1. gas-phase abstraction Sc(Me-amd)3 + H → Sc(CH3NC(CH2)NCH3)(Me-amd)2 + H2, Me-amd: N,N'-dimethylacetamidinate: ωB97M-V//ωB97X-D3(BJ) (remark: this method missed its lab check on activation energies) activation enthalpy at 298 K (from separated reactants, doublet path) 31.2 kJ/mol
2. gas-phase reaction of IrH(CO)$_3$ with HI giving the oxidative-addition product IrH$_2$I(CO)$_3$: PW6B95-D3(BJ)//ωB97X-D3(BJ) (remark: the same calculation in ωB97M-V missed its lab check on activation energies) activation enthalpy at 298 K (from separated reactants, singlet path) -23.8 kJ/mol
3. protonolysis reaction MoO$_2$Cl$_2$(g) + PH$_3$(g) → MoO$_2$(PH$_2$)Cl(g) + HCl(g): ωB97M-V//ωB97X-D3(BJ) (remark: this method missed its lab check on activation energies) activation enthalpy at 298 K (from separated reactants, singlet path) 122.2 kJ/mol
4. vapor-phase protolysis Si(CH$_3$)$_3$(N(CH$_3$)$_2$) + PH$_3$ -> CH$_3$N(CH$_3$)Si(CH$_3$)$_2$PH$_2$ + CH$_4$: ωB97M-V//ωB97X-D3(BJ) (remark: this method missed its lab check on activation energies) activation enthalpy at 298 K (from separated reactants, singlet path) 264.4 kJ/mol